Calculated properties

Zn₂HgTe₃ (Cc), (010) slab by r2SCAN → ionization potential 5.3 eV
ilmenite cobalt(II) titanate, (0001) slab by r2SCAN → ionization potential 4.5 eV
InBi₇Ag₈K₈Cl₄₀ (P1̄), (112) slab by r2SCAN → ionization potential 6.4 eV
KLiTe (P4/nmm), (001) surface by r2SCAN → ionization potential 3.3 eV